Compound & Method & log10 of the gate leakage current density in A/cm² \\
\hline
threefold F in HfO2, 2 nm on 1.1 nm of SiO2 with a dipole of +0.2 V & HSE06 trap levels in a multiphonon trap-assisted tunnelling and Tsu-Esaki device model & -2.48 \\